Computed values

At the transition-state theory on optB88-vdW//r2SCAN+rVV10 level, the reaction MoOCl4* + H2 → MoHOCl3* + HCl on amorphous MoO3 with 4.1 OH per nm² (a model of molybdenum's native oxide), carrying the product of O-H* + MoCl5 → O-MoCl4* + HCl (with that O pulled off the surface) (1.46 nm² cell, gas at 10 Pa) (remark: not checked against measurements; an approximate top, which may be no true saddle; one patch of a glass that a learned potential made; the precursor's own reaction is doubtful; with estimated vibrations) shows a log10 of the net rate per site in s⁻¹, ignoring competing reactions (150 °C) of -13.4, a log10 of the net rate per site in s⁻¹, ignoring competing reactions (250 °C) of -10.1, a log10 of the net rate per site in s⁻¹, ignoring competing reactions (350 °C) of -7.8 and a log10 of the net rate per site in s⁻¹, ignoring competing reactions (450 °C) of -6.2. According to transition-state theory on HSE06-D3(BJ)//r2SCAN+rVV10, the reaction O-H* + SiMe3(NMe2) → O-SiMe3* + HNMe2 (SiMe3(NMe2) = (dimethylamino)trimethylsilane) on amorphous Ta$_{2}$O$_{5}$ surface with an OH density of 4.7 nm⁻² (1.27 nm² cell, gas at 10 Pa) (remark: r2SCAN+rVV10 missed its lab check on sticking probabilities; a lower path may exist; one patch of a glass that a learned potential made; the slab has a lower form) has a log10 of the rate constant of the reaction from the adsorbed state in s⁻¹ (250 °C) of 6.6, a log10 of the reverse rate constant in s⁻¹ (250 °C) of 1.1 and a log10 of the reaction probability per collision (250 °C) of -1.1. According to r2SCAN+rVV10, the reaction [C6H6N]* + Hf(MeCp)2Me2 → Me* + [C6H6N]Hf(MeCp)2Me (Hf(MeCp)2Me2 = dimethylbis(methylcyclopentadienyl)hafnium) at a full inhibitor layer of aniline (bound by aniline → C6H6N* + ½ H2; 5.4 per nm²), less one molecule per cell, on bare Cu(111) surface (1.48 nm² cell) (remark: a surface atom is drawn up, over an unknown barrier; an inhibitor lifts off the surface, over an unknown barrier; an unconfirmed saddle) has a reacting Hf-N distance at the transition state of 3.26 Å, a reacting Hf-C distance at the transition state of 3.21 Å, a reacting C-Cu distance at the transition state of 1.89 Å and a reacting N-Cu distance at the transition state of 1.83 Å. At the transition-state theory on r2SCAN+rVV10 level, the reaction Hf(NMe2)4 → C8H23HfN4* + H* (by C-H scission; Hf(NMe2)4 = tetrakis(dimethylamido)hafnium) at a full inhibitor layer of diethyl disulfide (bound by Et2S2 → 2 C2H5S*; 2.5 per nm²), less one molecule per cell, on bare Ru(0001) surface (1.57 nm² cell, gas at 10 Pa) (remark: not checked against measurements; an unconfirmed saddle; with estimated vibrations) shows a Arrhenius activation energy of the reaction from the adsorbed state (250 °C) of 0.81 eV, a log10 of the prefactor of the reaction from the adsorbed state in s⁻¹ (250 °C) of 13.1, a log10 of the rate constant of the reaction from the adsorbed state in s⁻¹ (250 °C) of 5.3 and a log10 of the reaction probability per collision (250 °C) of -3.8.